Within r2SCAN, the (310) facet of monoclinic LaNi2In2 in C2/m (remark: on (310), O next to La, H to La and Ni) is found to have a DFT-r2SCAN reaction barrier for H2O dissociation from the adsorbed molecular precursor of 0.45 eV and a transition-state energy E_TS for dissociative adsorption of H2O (r²SCAN) of -0.271 eV.

Within r2SCAN, the (01-12) facet of rhombohedral Zr3N2 in R-3c (remark: on (01−12), O next to Zr, H to N and Zr) is found to have a DFT-r2SCAN reaction barrier for H2O dissociation from the adsorbed molecular precursor of 0.22 eV and a transition-state energy E_TS for dissociative adsorption of H2O (r²SCAN) of -0.783 eV.

The (130) facet of orthorhombic Ir3Ge2 in Cmcm was studied in r2SCAN (remark: on (130), next to Ir), where its DFT-r2SCAN reaction barrier for H2O dissociation from the adsorbed molecular precursor equals 0.79 eV, its final-state energy for H2O dissociation onto adjacent sites (r2SCAN) equals -0.85 eV and its transition-state energy E_TS for dissociative adsorption of H2O (r²SCAN) equals -0.047 eV.

Within r2SCAN, the (100) facet of tetragonal Zr4CN in I41md (remark: on (100), next to Zr) is found to have a DFT-r2SCAN reaction barrier for H2O dissociation from the adsorbed molecular precursor of 0.05 eV, a final-state energy for H2O dissociation onto adjacent sites (r2SCAN) of -3.59 eV and a transition-state energy E_TS for dissociative adsorption of H2O (r²SCAN) of -1.103 eV.